DFT results

Formula	Symmetry	Functional	Single-crystal elastic constant C33 [GPa]	Single-crystal elastic constant C44 [GPa]	Poisson's ratio (Voigt–Reuss–Hill average)	Vickers hardness predicted by an empirical model [GPa]	Longitudinal wave speed c_L in a polycrystal [km/s]	S-wave velocity of the polycrystalline material [km/s]
trigonal Al2InSb3	P3m1, trigonal	PBEsol	94.63	22.78	0.279	3.897	4.205	2.327